## glassy Hf0.52Sc0.24Si0.17Al0.07O0.738N0.738
r2SCAN+rVV10 results
remark: a learned potential made the glass
ion-clamped dielectric constant: 5.35
static dielectric constant (electronic + ionic): 22.1